First-principles data

1. shorted capacitor of wurtzite Al0.67Sc0.33N (0001) on Ti-ended TiN(111) and under W(110), 8 cation planes thick, ordered alloy with zigzag chains of the rarer cation, rock-salt TiN and bcc W strained to fit the film, abrupt single-domain model, polarized toward the top interface: LDA on r²SCAN+rVV10 geometries (remark: not checked against measurements; the bottom electrode is strained by up to 5.6%) Ez in the film (+z along the out-of-plane polarization) 3.9 MV/cm
2. FE PbZr0.5Ti0.5O3 (tetragonal, P4mm, (001) orientation) contacted on both sides by TiN(001) electrodes shorted together, 16 cation planes thick, ending in (Zr,Ti)O2 below and PbO above, ordered alloy, rock-salt TiN strained to fit the film, abrupt single-domain model, polarized away from the top interface: RPBE on r²SCAN+rVV10 geometries (remark: not checked against measurements; the electrode is strained by up to 5.5%; sensitive to spin; carriers spilled into the film in r2SCAN+rVV10, so barriers and fields reflect a pinned band edge, not the interface) Ez in the film (+z along the out-of-plane polarization) -1.0 MV/cm